Simulation summary

[BEEF-vdW on rev-vdW-DF2 geometries] pristine (0001) facet of Co, ordered monolayer of the thiol C11H24S (R-SH → RS* + ½ H2, R = undecyl), areal density 4.76 nm⁻², 1-molecule supercell (remark: not checked against measurements; uncertain by about 0.2 μB): Δμ_spin of the ferromagnetic slab (coated − uncoated) = -0.5 μB per molecule
[transition-state theory on PBE0-D3(BJ)] gas-phase reaction V(tBu)4 → VH(tBu)3 + Me2C=CH2 (remark: not checked against measurements): log10 of the first-order rate coefficient at the high-pressure limit, in s⁻¹, at 200 °C = -3.4, log10 of the first-order rate coefficient at the high-pressure limit, in s⁻¹, at 300 °C = -0.7, log10 of the first-order rate coefficient at the high-pressure limit, in s⁻¹, at 400 °C = 1.2